Calculated properties

Calculations on Mn substituting for Si in zincblende SiC (3C polytype, charge 0, spin 3/2, about Cs symmetry, nucleus: Si with 4 C at 1.88 to 1.89 Å, 3.09 Å from the atom with the most spin, mean of 2 alike, the higher in isotropic coupling's size of 2 such) with HSE06 (remark: the isotropic part lacks core polarization) yield a ²⁹Si HFC Axx (principal value of smallest magnitude) of -10.9 MHz, a ²⁹Si hyperfine parameter A2 (principal values ordered by magnitude) of -11.3 MHz and a largest-magnitude principal value of the ²⁹Si hyperfine tensor of -13.5 MHz.
With HSE06, we obtain for a defect pair of a Sb substitutional and a S substitutional in diamond cubic Si (space group Fd-3m) (charge 0, spin 1/2, about C3v symmetry, nucleus: Si with 4 Si at 2.36 Å, 4.46 Å from the atom with the most spin, mean of 3 alike) (remark: the cell is far too small for this state; the isotropic part lacks core polarization) a ²⁹Si HFC Axx (principal value of smallest magnitude) of -13.8 MHz, a ²⁹Si hyperfine parameter A2 (principal values ordered by magnitude) of -13.9 MHz and a largest-magnitude principal value of the ²⁹Si hyperfine tensor of -14.0 MHz.